Calculated properties

When In_Nb in NbPt2 [Immm, no. 71] (substitution level 1/9) is calculated with r2SCAN+SOC, the N(E) within ~0.4 eV of EF is 0.577 states/eV per atom.
When a neutral Pt vacancy (site 1 of 5) in Mg4Pt5Sn6 [Cm] (45-atom cell) is calculated with HSE03, the N(E) within ~0.4 eV of EF is 0.341 states/eV per atom.
We ran HSE12s on Nb_Pd in B2 PdAl (substitution level 1/16) and found that its N(E) within ~0.4 eV of EF is 0.280 states/eV per atom.
We ran DFT-r2SCAN on Fe_Pt[0] in Fe2CoPt [I-4m2, no. 119] (36-atom supercell) and found that its N(E) within ~0.4 eV of EF is 0.673 states/eV per atom, its electron spin polarization in an energy window around EF is -62.13 % and its highest spin moment of any atom is 3.179 Bohr magnetons.
We ran TM on ordered Zr0.5Ti1.5Si [Fmm2, no. 42] and found that its N(E) within ~0.4 eV of EF is 0.644 states/eV per atom.
When Pt_Ni in FeNiAs [P-62m, no. 189] (substitution level 1/9) is calculated with DFT-HSE06 (remark: not the ground state), the N(E) within ~0.4 eV of EF is 0.254 states/eV per atom, the electron spin polarization in an energy window around EF is 25.65 %, the total spin magnetic moment of the cell is 27.03 Bohr magnetons and the highest spin moment of any atom is 3.153 Bohr magnetons.
When CdGaBiTe [Cm, no. 8] is calculated with HISS, the N(E) within ~0.4 eV of EF is 0.040 states/eV per atom.
We ran vdW-DF3-opt1 on NiRu8 [I4/mmm, no. 139] and found that its N(E) within ~0.4 eV of EF is 1.057 states/eV per atom.
We ran DFT-HSE06 on W_Be[0] (site 2 of 2) in C14 Be2W (36-atom supercell) and found that its N(E) within ~0.4 eV of EF is 0.231 states/eV per atom.
When V_In[0] (site 2 of 3) in In3NAsSb [Cm, no. 8] (36-atom supercell) is calculated with DFT-HSE06, the N(E) within ~0.4 eV of EF is 0.096 states/eV per atom.
We ran DFT-r2SCAN on a neutral V vacancy in VWCr2 [Fm-3m] (32-atom cell) and found that its N(E) within ~0.4 eV of EF is 0.795 states/eV per atom.
When V_Ga[0] (site 3 of 3) in In4Ga3AlSe8 [P-42m, no. 111] (32-atom supercell) is calculated with HSE12s, the N(E) within ~0.4 eV of EF is 0.312 states/eV per atom.
When HfZr3Al2C2 [P3m1, no. 156] is calculated with BEEF-vdW, the N(E) within ~0.4 eV of EF is 0.374 states/eV per atom.
We ran DFT-r2SCAN on a neutral F vacancy in AgF3 [Im-3] (32-atom cell) and found that its N(E) within ~0.4 eV of EF is 0.280 states/eV per atom.
We ran HSE12s on V3Cr4 [R3m, no. 160] (remark: doubtful: it relaxed to a cell whose proportions differ from the given one's by over 8%) and found that its N(E) within ~0.4 eV of EF is 0.520 states/eV per atom.
We ran DFT (LDA) on H_i[0] in SnSb3 [Pmm2, no. 25] (32-atom supercell) and found that its N(E) within ~0.4 eV of EF is 0.409 states/eV per atom.
We ran DFT-r2SCAN on Bi substituting for Si (site 1 of 3) in VNi2Si3 [P-4m2] (8.33% Bi) and found that its N(E) within ~0.4 eV of EF is 0.487 states/eV per atom and its electron spin polarization in an energy window around EF is 41.27 %.
When Ti substituting for Zr in Zr4AuAs [P4/mcc] (1 in 16) is calculated with DFT-r2SCAN, the N(E) within ~0.4 eV of EF is 0.753 states/eV per atom.
We ran DFT (LDA) on 6R-TaS2 and found that its N(E) within ~0.4 eV of EF is 0.530 states/eV per atom.
We ran DFT-r2SCAN on Co17NiP9 [Cm] (remark: doubtful) and found that its N(E) within ~0.4 eV of EF is 0.562 states/eV per atom, its electron spin polarization in an energy window around EF is -49.03 % and its highest spin moment of any atom is 1.342 Bohr magnetons.
We ran DFT-PBEsol on SnGe15 [P-42m] and found that its N(E) within ~0.4 eV of EF is 0.055 states/eV per atom.
When Al_In in antiperovskite Ni3InN (substitution level 1/8) is calculated with SCAN+rVV10, the N(E) within ~0.4 eV of EF is 0.371 states/eV per atom.
When I substituting for S (site 1 of 3) in TaMoS3Se [Cm] (1 in 18) is calculated with rVV10, the N(E) within ~0.4 eV of EF is 0.475 states/eV per atom.
When Ge5Si2C [Cmm2] is calculated with DFT (LDA) (remark: doubtful), the N(E) within ~0.4 eV of EF is 0.079 states/eV per atom.